Computed values

We ran PET-MAD-S 1.6 (machine-learned potential) on Ag2 Cl6 Ti1 (R3̄, No. 148) and found that its bulk modulus K is 17 GPa.

When Fe6ZnGe (P4/mmm) is calculated with PBEsol, the bulk modulus K is 190 GPa.